According to DD-PBE0 on HSE06 geometries, P at the Si position next to P at the Si position in Si2N2O (disilicon dinitride oxide) in Cmc21 (charge +1, spin 1/2, about C1 symmetry, nucleus: Si with 1 O at 1.61 Å and 3 N at 1.71 to 1.75 Å, 3.01 Å from the atom with the most spin) (remark: this charge is never the stable one; the isotropic part lacks core polarization) has an isotropic hyperfine constant a(²⁹Si) of -16.1 MHz and an A_dip(²⁹Si) (A∥ = A_iso + 2A_dip) of -1.63 MHz.
At the HSE level, a substitutional Bi impurity next to a native Si interstitial in c-silicon (total magnetic moment 0 μB for q = +1 and 1 μB for q = 0, metastable configuration at q = 0) (remark: such energies were too low in their lab check) shows a vertical emission energy for radiative capture of an electron by the defect in charge state +1 of 0.12 eV, a vertical photoionization energy for electron emission from charge state 0 of 0.25 eV, a vertical luminescence energy for valence-band hole capture, initial defect charge 0 of 0.89 eV and a vertical photoionization energy for hole emission from charge state +1 of 1.02 eV.